When Al(C2H5)3Cl* → Al(C2H5)3* + Cl* on the Al-terminated Ni2Al3(10-11) surface is calculated with rev-vdW-DF2 (remark: this method missed its lab check; no saddle, and the path may rise further; a reactant or product has no intact minimum), the energy of the highest point on the proposed path relative to the adsorbed reactant is 0.53 eV.